r²SCAN+rVV10, from the Fermi surface run on MgAu₂ (space group Pnma, no. 62) finished: average Drude plasma frequency = 7.04 eV
r²SCAN, from the Fermi surface run on ScCrMn (space group Amm2, no. 38) finished: average Drude plasma frequency = 1.04 eV
r²SCAN, from the Fermi surface run on ScHf (space group P-6m2, no. 187) finished: average Drude plasma frequency = 3.46 eV
r²SCAN, from the Fermi surface run on Ti₂Ga₃ (space group P4/m, no. 83) finished: average Drude plasma frequency = 3.59 eV
r²SCAN, from the Fermi surface run on Rh4Si3As (space group Pm) finished: average Drude plasma frequency = 3.40 eV
r²SCAN, from the Fermi surface run on NbTe3 (space group P21/m) finished: average Drude plasma frequency = 3.90 eV
r²SCAN, from the Fermi surface run on ScTa₂O₆ (space group P321, no. 150) finished: average Drude plasma frequency = 1.17 eV
r²SCAN, from the Fermi surface run on NbTe₅ (space group Cmcm, no. 63) finished: average Drude plasma frequency = 3.32 eV